Calculated properties

Calculations on F1 N1 Si1 Sn1 Sr6 [F-43m] with DFT-r2SCAN yield a Poisson's ratio from the Hill-averaged bulk and shear moduli of 0.178, a longitudinal sound velocity v_l (polycrystalline) of 4.565 km s⁻¹, a transverse wave speed c_T in a polycrystalline solid of 2.857 km s⁻¹ and a θ_D from the mean sound velocity of 310.4 K.

Calculations on C12H12S4 [P21/c] (at 6 GPa) with r2SCAN+D3(BJ) (remark: without LO-TO splitting) yield a top zone-centre optical mode of 3156 cm-1.

With r2SCAN+D3(BJ), we obtain for C17H22B10 [P-1] (remark: doubtful: the cell isn't fully relaxed; without LO-TO splitting) a top zone-centre optical mode of 3213 cm-1.

Calculations on Si4 Ti1 W1 [P4/nmm] with MACE-MPA-0 (machine-learned potential) yield an enthalpy of formation of -0.4 eV per atom.

Calculations on Tl2SbBi [P-4m2] with DFT-PBEsol yield a density of states N(E) averaged over approximately E_F ± 0.4 eV of 0.210 states/eV per atom.

With DFT-PBEsol, we obtain for Mg6Pd8SbAs [P2/m] (-0.5% biaxial strain in the (001) plane) a density of states N(E) averaged over approximately E_F ± 0.4 eV of 0.341 states/eV per atom, a ΔE vs. the undeformed cell of 0.568 meV atom⁻¹ and an avg. in-plane stress (+ = tension) of -1.134 GPa.

Calculations on S2 Zr1 [P63mc] (-0.5% biaxial strain in the (0001) plane) with r2SCAN+rVV10 yield a reciprocal of the direction-averaged inverse hole effective mass of 0.813 m0, a ΔE vs. the undeformed cell of 0.641 meV atom⁻¹ and an avg. in-plane stress (+ = tension) of -0.836 GPa.

With DFT-r2SCAN, we obtain for In1 Mg4 Pt3 [P4/mmm] a density of states N(E) averaged over approximately E_F ± 0.2 eV of 0.282 states/eV per atom.

With DFT-HSE06, we obtain for Bi1 Sc2 Se3 Y2 [Cmmm] a wavenumber of the lowest-lying optical phonon at the Brillouin zone centre (negative if imaginary) of 46.75 cm-1.

With SevenNet-0 (machine-learned potential), we obtain for Al2 Pd5 Yb1 [I4/mmm] a G_Hill of 30.40 GPa, a modulus of elasticity (Hill average) of 84.44 GPa, an elastic tensor component C11 of 156.4 GPa, an elastic tensor component C12 of 100.0 GPa, an elastic tensor component C13 of 117.7 GPa and an elastic tensor component C33 of 157.6 GPa.

Calculations on BeCd2SSe2 [Cm] with SCAN yield an effective mass of electrons of 0.16 m0.

With r2SCAN-L, we obtain for Rh8Ni [I4/mmm] (remark: doubtful: it includes the strain energy of another functional's geometry) an enthalpy of formation of 0.0 eV per atom.